Simulation summary

Within PET-MAD-S 1.6 (machine-learned potential), Ag3As2CsRb2 [#166] is found to have an energy of formation of -0.45 eV per atom.
Within DFT-PBEsol, AlInPSb [#47] is found to have an energy of formation of 0.26 eV per atom.
Within DFT-HSE06, Al5As4Sb [#166] (remark: doubtful: it includes the strain energy of another functional's geometry) is found to have an energy of formation of -0.24 eV per atom.
FeSe2Tl2 [#72] was studied in r²SCAN+rVV10 (remark: not the ground state; doubtful: it includes the strain energy of another functional's geometry), where its energy of formation equals -0.38 eV per atom.
Within MACE-MPA-0 (machine-learned potential), Ca2O6RuSc [#12] is found to have an energy of formation of -2.61 eV per atom.
Within DFT-HSE06, stannite copper zinc silicon sulfide is found to have an energy of formation of -0.68 eV per atom.
Cd4S5Zn [#119] was studied in DFT-r2SCAN, where its energy of formation equals -0.82 eV per atom.
Within MACE-MPA-0 (machine-learned potential), Ge2Na2Se5 [#14] is found to have an energy of formation of -0.60 eV per atom.
As3B4InN2 [#160] was studied in DFT-r2SCAN, where its energy of formation equals 0.09 eV per atom.
Within DFT-PBEsol, PtSbSe [#198] is found to have an energy of formation of -0.45 eV per atom.
Within DFT-r2SCAN, As2B7PSb4 [#160] is found to have an energy of formation of 0.19 eV per atom.
Within DFT-HSE06, AsCCuS [#160] is found to have an energy of formation of 0.67 eV per atom.
Within DFT-r2SCAN, Al2Au2Y [#139] is found to have an energy of formation of -0.78 eV per atom.
Within PBE+U, CoSb2MnO6 [C2/c] is found to have an energy of formation of -1.62 eV per atom.
F6Tl2W [#164] was studied in DFT-PBEsol, where its energy of formation equals -2.03 eV per atom.
Within DFT-PBEsol, AuF6LiNa [#163] is found to have an energy of formation of -1.79 eV per atom.